DFT results

Crystal; Case; Functional; Interatomic distance between bonded C and H atoms [Å]; Interatomic distance between bonded C atoms [Å]; Height above the topmost non-hydrogen atom of the adsorbate-free surface [Å]
α-cristobalite SiO2(101) with 4.9 single silanols per nm²; "C atom (in a molecule with no bond to the surface; bonded to 3 H and C) of intact adsorbed SiMe3(OEt), coverage 0.61 per nm²"; r²SCAN+rVV10; 1.09; 1.51; 2.7